First-principles data

Formula  Symmetry  Functional  Remark  Compression modulus [GPa]
As1 Au1 La1  P6₃/mmc  SevenNet-l3i5 (machine-learned potential)  doubtful: it relaxed to a cell whose proportions differ from the given one's by over 8%  70
H1 Rh1 S2  Pmn2₁  PET-OMAD-S+D3(BJ) (machine-learned potential)  -  55
GaAlTe3  R32  PET-OMAD-S (machine-learned potential)  -  56
Ca1 Ir1 Rh1  Imma  MACE-MPA-0 (machine-learned potential)  -  138
C3 Nb1 Ti1 W1  Cm  DFT-PBEsol  -  288
Ag1 Ca1 In1  I4/mmm  DFT-PBEsol  -  46
La1 N2  C2/c  DFT-PBEsol  -  111
Zr2Zn2Sn  Cmmm  DFT-HSE06  -  110
Al5 N6 Sc1  P-4m2  DFT-PBEsol  -  190
Cd1 Mg2 Se2 Te1  Cmc2₁  PET-OMat-S (machine-learned potential)  -  41
Br3 Ca3 P1  Pm-3m  DFT-PBEsol  -  40
BeAg2GeSe4  I-42m  DFT-PBEsol  -  62